First-principles data

rhodium aluminide (Pm-3m, cubic), tantalum impurity atoms dissolved, rich limits set by the pure elements or spontaneous vacancies, ignoring other compounds; optB86b-vdW on r2SCAN geometries (remark: the same calculation in r2SCAN missed its lab check; this route is in doubt); activation energy for Rh-vacancy-mediated diffusion at equilibrium under Rh-rich conditions, referenced to the most stable site 8.35 eV; Q (V_Rh mechanism, equilibrium, Al-rich, from the most stable site) 3.27 eV